First-principles data

Formula; Symmetry; measured; Method; Result
As₂O₃; P2₁; "As2O3 (claudetite, P21/c): size of the birefringence = 0.14 (greatest minus least index); As2O3 (cubic (arsenolite), Fd-3m): refractive index = 1.755 (single crystal, at 589 nm)"; r2SCAN+rVV10 shifted to the HSE06 gap; "RI (long-wavelength limit) 1.93; high-frequency dielectric constant 3.72; 589 nm refractive index 1.97; long-wavelength Δn 0.102; double refraction for 589 nm light 0.116; Abbe coefficient 28"
Sr₃Sm₂UN₆; C2/m; -; r2SCAN shifted to the HSE06 gap; "RI (long-wavelength limit) 2.62; high-frequency dielectric constant 6.88; 589 nm refractive index 3.04; long-wavelength Δn 0.119; double refraction for 589 nm light 0.226; lowest photon energy with direct absorption coefficient α_dir ≥ 1 μm⁻¹ 2.22 eV"
BaSrReN₃; P6₃/mmc; -; r2SCAN shifted to the HSE06 gap; "RI (long-wavelength limit) 2.22; high-frequency dielectric constant 4.92; 589 nm refractive index 2.31; long-wavelength Δn 0.093; double refraction for 589 nm light 0.080; Abbe coefficient 19"
Tl₂PdBr₂Cl₂; Cmmm; -; r2SCAN+rVV10 shifted to the HSE06 gap; "RI (long-wavelength limit) 2.09; high-frequency dielectric constant 4.37; 589 nm refractive index 2.19; long-wavelength Δn 0.179; double refraction for 589 nm light 0.229; lowest photon energy with direct absorption coefficient α_dir ≥ 1 μm⁻¹ 3.25 eV"